Calculated properties

1. surface-bound CH2CHCHCCH2 on PtSi (011) in the b < a < c axis setting, Si-terminated: optB88-vdW//rev-vdW-DF2 (remark: the same calculation in rev-vdW-DF2 missed its lab check) adsorption energy (negative if bound) -2.93 eV, formation energy (against CH4(g) and H2(g)) 4.17 eV
2. CF3COOH on Si(100)-(2×1) with each dimer atom capped by a single H, associative (non-dissociative) adsorption at 0.85 nm⁻²: rev-vdW-DF2//r²SCAN+rVV10 (remark: not checked against measurements; at best metastable, as a reacted form is lower in r2SCAN+rVV10) adsorption energy (negative if bound) -0.31 eV
3. Ru(C6H6)(chd) adsorbed on Ru(10-11), chd: 1,3-cyclohexadiene: rev-vdW-DF2 (remark: this method missed its lab check) adsorption energy (negative if bound) -1.96 eV, formation energy (against Ru(s), CH4(g) and H2(g)) 11.80 eV
4. HfI4 precursor or reactant on a dried a-SiO2 film surface with strained, exposed Si and 1.4 free OH/nm², associative (non-dissociative) adsorption at 0.69 nm⁻²: rev-vdW-DF2//r²SCAN+rVV10 (remark: the same calculation in r2SCAN+rVV10 missed its lab check; one small patch, and a learned potential made the glass; the surface is metastable, as it has a lower form; at best metastable, as a reacted form is lower in r2SCAN+rVV10) adsorption energy (negative if bound) -0.93 eV
5. atomic N adsorbed on hydroxylated monoclinic HfO2(-111), with 2.3 terminal OH and 2.3 bridging OH per nm², coverage of 0.76 nm⁻²: rev-vdW-DF2//r²SCAN+rVV10 (remark: not checked against measurements; a bond of the surface opens) adsorption energy (negative if bound) -2.00 eV, adsorption energy (against half a free N2 molecule) 3.15 eV
6. Co(CO)3(NO)(ads) on a-Al2O3, OH site density 7.2 /nm², associative (non-dissociative) adsorption at 0.90 nm⁻²: HSE06-D3//r²SCAN+rVV10 (remark: not checked against measurements; one small patch, and a learned potential made the glass; the surface is metastable, as it has a lower form) adsorption energy (negative if bound) -0.71 eV
7. adsorbed C2H2 on bare Cu(111), associative (non-dissociative) adsorption at 1.14 nm⁻²: r²SCAN+rVV10 (remark: this method missed its lab check) adsorption energy (negative if bound) -1.85 eV
8. CF4 adsorbate on Rh(111): r²SCAN+rVV10//rev-vdW-DF2 (remark: the same calculation in rev-vdW-DF2 missed its lab check; the slab's lower magnetic state isn't used) adsorption energy (negative if bound) -0.25 eV, formation energy (against HF(g), CH4(g) and H2(g)) 2.28 eV
9. AlMe3 adsorbed on a free monolayer of WSe2, associative (non-dissociative) adsorption at 0.66 nm⁻²: ωB97M-V//r²SCAN+rVV10 (remark: not checked against measurements; counts from the monomer, though the vapour can be largely dimers) adsorption energy (negative if bound) -0.62 eV
10. HCl adsorbed on Al/Rh-terminated RhAl(110): RPBE//rev-vdW-DF2 (remark: the same calculation in rev-vdW-DF2 missed its lab check; some starts fell apart, so it may be short-lived) adsorption energy (negative if bound) 0.01 eV
11. OH adsorbed on TiN(111), with a full layer of O in the places of the next N, coverage 1.08 per nm², intact: rev-vdW-DF2 (remark: not checked against measurements; an idealized termination; a bond of the surface opens) adsorption energy (negative if bound) -3.87 eV
12. B2H6 adsorbed on a free monolayer of MoS2, with one top S in 16 missing, coverage 0.72 per nm², intact: rev-vdW-DF2//r²SCAN+rVV10 (remark: not checked against measurements) adsorption energy (negative if bound) -0.27 eV
13. CH3CH2CHCH2 adsorbate on Mo(110): r²SCAN+rVV10//rev-vdW-DF2 (remark: the same calculation in rev-vdW-DF2 missed its lab check) adsorption energy (negative if bound) -2.16 eV, formation energy (against CH4(g) and H2(g)) 1.73 eV
14. Al(CH3CH(CH2)CH3)3 adsorbed on Al-terminated θ-CuAl2(001) precovered with 1.6 acac per nm², 1.83 nm² cell, acac: acetylacetonate: r²SCAN+rVV10//rev-vdW-DF2 (remark: the same calculation in rev-vdW-DF2 missed its lab check on clean surfaces) adsorption energy (negative if bound) -1.22 eV
15. W(NtBu)2(NMe2)2 adsorbed on bare bixbyite In2O3(111), coverage 0.56 per nm², intact: RPBE-D3//r²SCAN+rVV10 (remark: not checked against measurements) adsorption energy (negative if bound) -1.90 eV
16. hexafluorobutadiene adsorbed on bare NiAl(110), associative (non-dissociative) adsorption at 1.08 nm⁻²: rev-vdW-DF2 (remark: the same calculation in r2SCAN+rVV10 missed its lab check; at best metastable, as a reacted form is lower in r2SCAN+rVV10) adsorption energy (negative if bound) -0.40 eV
17. NO on the clean rutile TiO2(110) surface, associative (non-dissociative) adsorption at 0.87 nm⁻²: rev-vdW-DF2//r²SCAN+rVV10 (remark: not checked against measurements; depends on the slab's thickness) adsorption energy (negative if bound) -0.49 eV
18. Pt(MeCp)Me3 adsorbed on bare MgO(100), coverage 0.71 per nm², intact: ωB97M-V//r²SCAN+rVV10 (remark: not checked against measurements) adsorption energy (negative if bound) -0.77 eV
19. SiH4 adsorbed on hydroxylated m-ZrO2(-111), 4.5 bridging OH nm⁻², associative (non-dissociative) adsorption at 0.75 nm⁻²: rev-vdW-DF2//r²SCAN+rVV10 (remark: not checked against measurements; a bond of the surface opens) adsorption energy (negative if bound) -0.53 eV